1. single K atom on freestanding monolayer 1H-MoSe2 with a V_Mo defect: r²SCAN+rVV10 (remark: this method missed its lab check) binding energy (at its deepest site, against the free atom, positive if bound) 3.00 eV, energy relative to the free atom (at the transition state for passing through) -0.50 eV, energy relative to bulk K (at its deepest site) -2.08 eV, energy relative to bulk K (at the transition state for passing through) 0.42 eV, energy relative to an adatom on the pristine sheet (at its deepest site) -1.38 eV, energy relative to an adatom on the pristine sheet (at the transition state for passing through) 1.12 eV
2. Zn/Ti co-doped rocksalt AlN with 25% Zn and 25% Ti on the cation sites, unstressed, disorder represented by a single Al24Zn12Ti12N48 quasirandom cell: DFT-LDA (remark: the same calculation in r2SCAN+rVV10 missed its lab check) energy relative to the wurtzite phase 136.8 meV per formula unit
3. orthorhombic (Pca2_1) Hf0.5Zr0.5O2(001) ferroelectric capacitor with W(110) electrodes at zero bias, thickness: 8 cation planes, alloy: ordered, electrodes: bcc W strained to the film, model: abrupt, single-domain, P reference: cubic fluorite, top interface: 100% Y on the outermost cation sites and 1/2 O removed per site, P direction: top to bottom: PBEsol on r²SCAN+rVV10 geometries (remark: the same calculation in HSE06 missed its lab check) electron barrier (interface that the polarization points away from) 2.28 eV, electron barrier (interface that the polarization points toward) 1.66 eV, hole barrier (interface that the polarization points away from) 1.76 eV, hole barrier (interface that the polarization points toward) 2.39 eV
4. gaseous ethanol (EtOH), C atom (bonded to 2 H, O and C), gas phase, single molecule: PBEsol ΔSCF on r²SCAN+rVV10 geometries core-level C 1s binding energy (from the vacuum level, calibrated to one measured line) 292.36 eV, core-level C 1s binding-energy shift (relative to C bonded to 4 H in gaseous CH4) 1.52 eV
5. wurtzite ZnO with Li on 16.7% of the cation sites and Al on 16.7% of the cation sites, stress-free, one quasi-random Zn32Li8Al8O48 cell: DFT-LDA (remark: not checked against measurements) electromechanical coupling kt² 10.4 %
6. SiO on the Si-terminated (10-12) surface of NbSi2: rev-vdW-DF2 zero-point energy change on adsorption 0.04 eV, net Bader charge on the adsorbate -1.00 e, work function change on adsorption (one adsorbate per 1.53 nm²) -0.03 eV, highest harmonic wavenumber of the adsorbate 553 cm-1
7. the reaction Mo(CO)4* → Mo(CO)3* + CO* on Si-terminated hexagonal MoSi2(10-11): r²SCAN+rVV10//rev-vdW-DF2 (remark: the same calculation in rev-vdW-DF2 missed its lab check) activation barrier from the adsorbed reactant 0.47 eV
8. gaseous Cu(nacnac), nacnac: N,N'-dimethyl-2,4-pentanediiminato: PBE0-D3(BJ) Cu-N distance (centre to ligand) 1.844 Å, intrinsic atomic orbital charge on the central Cu 0.63 e, Bader charge on the central Cu 0.57 e
9. aqueous [NbOCl2(OH)3]²⁻, distorted octahedral, singlet: ωB97M-V/SMD//B3LYP-D4 with no outer waters lowest Wiberg bond order from Nb to Cl 0.24, highest Wiberg bond order from Nb to Cl 0.47, Wiberg bond order from Nb to oxo 1.77, lowest Wiberg bond order from Nb to hydroxide 0.72, highest Wiberg bond order from Nb to hydroxide 0.75
10. aqueous-phase ligand exchange equilibrium [In(H2O)6]³⁺ + CH5N ⇄ [In(CH5N)(H2O)5]³⁺ + H2O, ligand, in any protonation state: methylamine: PBE0-D3(BJ)/SMD//B3LYP-D4 with no outer waters (remark: the same calculation in ωB97M-V/SMD missed its lab check; the method's mean absolute error on like measurements is 8.8 log units) log10 of the binding constant at 25 °C 7.5
11. complexation reaction [Ge(OH)4] + C2H6O2 ⇌ [Ge(C2H5O2)(OH)3] + H2O in aqueous medium, ligand, in any protonation state: ethylene glycol: DLPNO-CCSD(T)/CBS//B3LYP-D4 plus ωB97M-V/SMD solvation with no outer waters (remark: not checked against measurements, and ωB97M-V/SMD's mean absolute error on binding constants is 8.1 log units) log10 of the equilibrium constant at 25 °C -1.8
12. α-cristobalite SiO2(101) with 4.9 Si-H per nm², tricarbonyl(trimethylenemethane)ruthenium adsorbed, 1.63 nm² cell: transition-state theory on optB88-vdW//r²SCAN+rVV10 (remark: not checked against measurements) log10 of the rate constant of molecular desorption in s⁻¹ (150 °C) 11.6, log10 of the rate constant of molecular desorption in s⁻¹ (250 °C) 12.6
13. CH4 adsorbate on a Si/Ti-terminated (131) slab of C54-type TiSi2 (bulk axes a < b < c): detailed balance with unit sticking on rev-vdW-DF2 (remark: this method missed its lab check on binding energies) log10 of the desorption rate constant in s⁻¹ (200 °C) 9.9, log10 of the desorption rate constant in s⁻¹ (300 °C) 10.6, log10 of the desorption rate constant in s⁻¹ (400 °C) 11.0
14. gas-phase reaction Ir(MeCp)(cod) → Ir(MeCp) + cod, cod: 1,5-cyclooctadiene: optB88-vdW//PBE0-D3(BJ) (remark: not checked against measurements) reaction enthalpy at 298 K 478.4 kJ/mol
15. diamond cubic Si (Fd-3m), Se on Si's site next to Se on Si's site, net spin 1 μB at charge +1 and 0 μB at charge 0: HISS (remark: depends on the cell's size; this method missed its lab check) transition level above valence band (+1/0) 1.29 eV, transition level below conduction band (+1/0) 0.13 eV
16. free pair of neutral aluminum and barium atoms, most stable electronic state found, E = 0 for the dissociated atoms: scalar-relativistic Hartree-Fock (remark: not checked against measurements) interaction energy (0.25 Å apart) 7667.3 eV, interaction energy (0.3 Å apart) 5113.2 eV, interaction energy (0.35 Å apart) 3515.2 eV, interaction energy (0.4 Å apart) 2472.2 eV, interaction energy (0.45 Å apart) 1793.8 eV, interaction energy (0.5 Å apart) 1341.5 eV
17. third TS of the aqueous InCl2(H2O)-SbH2 + HCl reaction (In-Sb bond-breaking pathway, cluster model of InSb), 3 further explicit waters, etchant at 1 mol/L, its parts already together, a path on which the metal first binds the new group; at this point: In-Sb breaks: B3LYP-D4/C-PCM In-Sb distance (bond to the leaving group) 3.949 Å, magnitude of the imaginary frequency 32 cm-1
18. gas-phase dissociative ionization e⁻ + CrO2Me2 → CrO2Me + CH3⁺ + 2 e⁻: PBE0-D3(BJ)//ωB97X-D3(BJ) (remark: not checked against measurements; the double hybrid and the other functionals disagree) thermochemical threshold energy at 0 K 12.22 eV
19. CH3C(CH3)NCCH2* dissociation into CH3C(CH3)NC* and CH2* on the Ni/Si-terminated NiSi(111) surface: RPBE//rev-vdW-DF2 (remark: not checked against measurements) reaction energy (each species adsorbed separately) -0.38 eV
20. MFM capacitor at 0 V (ferroelectric: Pca21 ZrO2 (111), both electrodes: Pt (111)), 6-cation-layer monodomain film, abrupt interfaces, face-centered cubic platinum strained to match, cubic fluorite as the polarization reference: RPBE on r²SCAN+rVV10 geometries (remark: the same calculation in HSE06 missed its lab check) electron barrier (interface that the polarization points away from) 2.02 eV, electron barrier (interface that the polarization points toward) 1.95 eV, hole barrier (interface that the polarization points away from) 1.90 eV, hole barrier (interface that the polarization points toward) 1.97 eV
21. AlCl3 adsorbed on the β-Si3N4(0001) surface bearing 6.0 F and 6.0 NH groups per nm², not dissociated, surface concentration 0.67E14 cm-2: CCSD(T)-corrected RPA+rSE//r²SCAN+rVV10 (remark: not checked against measurements; counts from the monomer, though the vapour can be largely dimers) adsorption energy (negative if bound) -0.99 eV
22. amorphous Al2O3 with 7.2 OH per nm², tricarbonyl(trimethylenemethane)ruthenium adsorbed on a full inhibitor layer of butylphosphonic acid (bound by BuPO3H2 + OH* → PC4H10O3* + H2O; 5.4 per nm²), 1.11 nm² cell: transition-state theory on r²SCAN+rVV10 (remark: not checked against measurements; one patch of a glass that a learned potential made; the reference layer relaxed to a lower form; the slab has a lower form; with estimated vibrations) log10 of the rate constant of molecular desorption in s⁻¹ (150 °C) 12.1
23. amorphous phase of InGaZnO4 (3 K/ps quench), Zn atom (bonded to 4 O; 3.40 Å from the defect) at interstitial H (charge -1; as H on metal; nearest metals Zn at 1.7 Å, Ga at 1.8 Å, Ga at 3.0 Å, Zn at 3.3 Å and Ga at 3.3 Å): LAK on r²SCAN geometries (remark: such values missed their lab check; a learned potential made the glass; usually not the lowest form at this charge; includes a lasting rearrangement of the glass) quadrupole coupling C_Q of ⁶⁷Zn 34.5 MHz
24. amorphous In-Ga-Zn oxide (In:Ga:Zn = 2:1:2), In atom (bonded to 6 O; to 5 O without the defect; 2.71 Å from the defect) at interstitial H (charge -1; as a hydroxyl; nearest metals Zn at 2.6 Å, In at 2.7 Å, In at 2.7 Å, In at 2.8 Å and Zn at 3.0 Å): LAK on r²SCAN geometries (remark: such values missed their lab check, which had only other elements; a learned potential made the glass; metals trap two of the electrons, and in HSE06 such forms are almost never as stable as charge +1; includes a lasting rearrangement of the glass) quadrupole coupling C_Q of ¹¹⁵In -136 MHz
25. β-Ga2O3, interstitial hydrogen complexed with interstitial hydrogen (H_i–H_i), lowest-energy structure taken separately for each charge: r2SCAN meta-GGA (remark: the pair may not be bound; not checked against measurements) lowest principal value of the elastic dipole (positive if it expands the crystal) (charge +2, Fermi level at the valence band top) 5.2 eV, middle principal value of the elastic dipole (positive if it expands the crystal) (charge +2, Fermi level at the valence band top) 5.7 eV, highest principal value of the elastic dipole (positive if it expands the crystal) (charge +2, Fermi level at the valence band top) 8.6 eV
26. SiCl3N(CH3)2 adsorbed on Si-terminated PtSi(011) (axes b < a < c): rev-vdW-DF2 shortest bond from adsorbate N to surface Si 2.11 Å, C-N bond length within the adsorbate 1.51 Å, N-Si bond length within the adsorbate 1.83 Å, longest Si-Cl bond length within the adsorbate 2.05 Å
27. N on O's site in amorphous In-Ga oxide (In:Ga = 3:1): r2SCAN meta-GGA (remark: a learned potential made the glass; not checked against measurements, and a related check on crystals missed; a single hole may be bound too weakly) standard deviation over sites of the transition level (+1/0) 0.28 eV, standard deviation over sites of the transition level (0/-1) 0.35 eV, standard deviation over sites of the transition level above valence band (+1/0) 0.28 eV, standard deviation over sites of the transition level above valence band (0/-1) 0.37 eV
28. gaseous MoCl5(AsH3)⁻, triplet, anion of: (arsine)pentachloromolybdenum: ωB97X-D3(BJ) Hirshfeld charge on the Mo atom 0.45 e, least positive Hirshfeld charge on one Cl atom -0.38 e, most positive Hirshfeld charge on one Cl atom -0.27 e, Hirshfeld charge on the arsine ligand 0.12 e, Hirshfeld spin population on the Mo atom 1.62, lowest Hirshfeld spin population on one Cl atom 0.04
29. H-transfer step from adsorbed SiH(CH3)3 to the Cu(111) surface, SiH(CH3)3* → Si(CH3)3* + H*: optB88-vdW//rev-vdW-DF2 (remark: not checked against measurements) reaction energy (each species adsorbed separately) -0.05 eV
30. wurtzite AlN (P63mc), O on N's site next to a vacancy of N, charge +1, spin 1/2, about Cs symmetry, nucleus: N with 4 Al at 1.87 to 1.90 Å, 3.68 Å from the atom with the most spin, mean of 2 alike: r²SCAN on HSE06 geometries quadrupole coupling eQVzz/h of ¹⁴N 0.24 MHz, net spin on the atom (in its Voronoi cell) 0.025 electrons
31. reaction RhCp(CO)2* + O* → RhCp(CO)* + CO2* on Rh(211): r²SCAN+rVV10//rev-vdW-DF2 (remark: the same calculation in rev-vdW-DF2 missed its lab check; a bond is so stretched that an adsorbate may be little more than its pieces; the saddle is only one stage's, and another may be higher; the barrier may be far too high, as the path may not begin at the reactant's lowest pose; DFT didn't follow the whole path; the slab's lower magnetic state isn't used) activation barrier from the separately adsorbed reactants 1.59 eV
32. KHg2 (Imma), r2SCAN structure, axes a < b < c: r2SCAN meta-GGA ballistic conductance per area (across the (001) plane) 0.371 ×10¹⁵ S/m², ballistic conductance per area (across the (100) plane) 0.412 ×10¹⁵ S/m², ballistic conductance per area (across the (010) plane) 0.458 ×10¹⁵ S/m², ballistic conductance per area (across the (110) plane) 0.424 ×10¹⁵ S/m², ballistic conductance per area (across the (101) plane) 0.396 ×10¹⁵ S/m², ballistic conductance per area (across the (011) plane) 0.401 ×10¹⁵ S/m²